Simulation summary

Crystal & Case & Method & Remark & Computed widest gap near the Fermi level [eV] & Computed gap between filled and empty levels [eV] \\
\hline
MnS2 & point defect P_S in a sheet, 1 out of 24 & r2SCAN & doubtful: the moment doesn't fit the electron count, so bands are partly filled on this k-mesh & 0.461 & 0.000 \\